| formula | space group | theory | remark | result |
|---|---|---|---|---|
| BaSrAuP | F-43m, No. 216 | HSE06 hybrid DFT | - | volume 28.7 Å³ per atom |
| NaAuPbSe2 | P2/c | AM05 | doubtful: it includes the strain energy of another functional's geometry | formation energy -0.54 eV per atom |